Simulation summary

Q: What does DFT (r2SCAN) give for a neutral Sr antisite on the Zn site in ZnIrSrO5 [C2/c] (calculated in a cell of 32 atoms) (remark: doubtful)?
A: The DOS within ~0.4 eV of E_F is 0.202 states/eV per atom, the spin polarisation in the vicinity of the Fermi level is 28.66 % and the net spin magnetization integrated over the cell is 11.96 Bohr magnetons.

Q: What does DFT (PBEsol) give for a neutral Ge monovacancy (next to 1 Ge, 2 Si and 1 Sn) in ordered Si0.5Ge0.375Sn0.125 [Cmm2] (vs. pure elements, 32 atoms/cell)?
A: The defect formation energy is 2.13 eV.

Q: What does DFT (LDA) give for an Al-for-Pt substitution in Cr3Si-type PtV3 (x_Al = 25%)?
A: The DOS within ~0.4 eV of E_F is 1.040 states/eV per atom.

Q: What does DFT (r2SCAN) give for the (100) surface of YScCr2O8 [I-4m2] (3.5 Å film)?
A: The DOS within ~0.2 eV of E_F is 0.317 states/eV per atom, the spin polarisation in the vicinity of the Fermi level is 100 % and the maximum atom-resolved spin moment is 0.898 Bohr magnetons.

Task: estimate the hybrid DFT (HSE06) result for a (11-20) slab of BeK2Rb2As2 [R-3m] (film thickness 8.5 Å).
Answer: calculated min. direct gap 0.686 eV

Q: What does DFT (LDA) give for In3B3P5As [P3m1]?
A: The DOS within ~0.4 eV of E_F is 0.141 states/eV per atom.

Q: What does hybrid DFT (HSE06) give for the (100) surface of YNi2Sb2 [P4/nmm] (6.5 Å film)?
A: The E_vac − E_F is 4.24 eV.

Task: estimate the hybrid DFT (HSE06) result for Ti4SrBa5O14 [Amm2].
Answer: calculated VBM–CBM gap 3.42 eV

Task: estimate the DFT (r2SCAN) result for a Ba-for-Nb substitution in Nb2Ca2O7 [Fd-3m] (1 out of 8).
Answer: net spin magnetization integrated over the cell 3 Bohr magnetons and maximum atom-resolved spin moment 0.528 Bohr magnetons

Q: What does MACE-MPA-0 (machine-learned potential) give for P substituting for S in YPd3S4 [Pm-3n] (1 in 16)?
A: The substitutional energy is 0.88 eV.

Task: estimate the PBEsol+DMFT result for MnCoNi2Al4 [P4/mmm].
Answer: largest paramagnetic-state d-shell local moment at long times 0.800 Bohr magnetons, largest equal-time local magnetic moment of any d shell 1.951 Bohr magnetons and quasiparticle mass renormalization 1.533

Task: estimate the DFT (r2SCAN) result for a neutral Ni monovacancy (next to 3 Ni and 3 Si) in Ni4Sr2GeSi [P-3m1] (calculated in a cell of 32 atoms).
Answer: DOS within ~0.4 eV of E_F 0.565 states/eV per atom

Q: What does BEEF-vdW give for the (10-10) surface of Sr3PdSn3Bi2 [P-62m] (21.2 Å film)?
A: The DOS within ~0.2 eV of E_F is 0.420 states/eV per atom.

Task: estimate the HISS result for a (110) slab of AgPdSr2 [P4/mmm] (film thickness 5.3 Å).
Answer: calculated VBM–CBM gap 0.00 eV

Task: estimate the PET-OMat-S (machine-learned potential) result for Al2Ni4ZrSc [P-6m2].
Answer: c44 51.54 GPa and ν_H 0.313

Q: What does r2SCAN+D4 give for a neutral Ga vacancy (next to 4 As) in InGa2N2As [P3m1] (48-atom cell, from the pure elements) (remark: doubtful)?
A: The defect formation energy is 0.20 eV.

Task: estimate the hybrid DFT (HSE06) result for Ti2TaSi5Ge [P1].
Answer: cell volume per atom 14.3 A^3/atom

Task: estimate the rVV10 result for Al2CO [I-42d].
Answer: electron band mass 0.38 m0

Q: What does DFT (r2SCAN) give for a neutral P antisite on the As site (site 4 of 4) in Ga6InP3As4 [P1] (calculated in a cell of 28 atoms)?
A: The calculated maximum bandgap in the neighbourhood of the Fermi energy is 1.188 eV and the calculated E_LUMO − E_HOMO is 1.188 eV.

Task: estimate the DFT (PBEsol) result for Cu substituting for Ag in SrMg9Ag2 [P6/mmm] (1 in 12).
Answer: substitutional energy 0.41 eV

Task: estimate the DFT (r2SCAN) result for L12 GaFe3 [Pm-3m].
Answer: DOS within ~0.4 eV of E_F 0.455 states/eV per atom, spin polarisation in the vicinity of the Fermi level -44.74 % and maximum atom-resolved spin moment 2.586 Bohr magnetons
Experimentally, GaFe3 (Fm-3m) has an ordered moment of 2.18 μB (for Fe, 298 K, site D).

Task: estimate the HISS result for a thin film exposing the (110) face of IrSr2 (≈8-Å-thick layer).
Answer: calculated VBM–CBM gap 0.00 eV

Task: estimate the DFT (PBEsol) result for a (11-20) slab of BiInAu [P3m1] (film thickness 4.7 Å).
Answer: DOS within ~0.2 eV of E_F 0.543 states/eV per atom

Q: What does vdW-DF2 give for the (110) surface of W2Pt3Pd [Pmm2] (4.5 Å film) (remark: doubtful: it includes the strain energy of another functional's geometry)?
A: The surface energy per unit area is 1.32 J/m^2.